Computed values

Ru-decorated Σ3 (111)[11̄0] STGB of BCC W, substituting for W, 5.75 solute atoms per nm²
functional: r²SCAN
minimum Ru-W distance: 2.41 Å
q_Bader(Ru solute): -1.00 e
solute-induced expansion normal to the boundary (relative to the clean boundary): -0.26 Å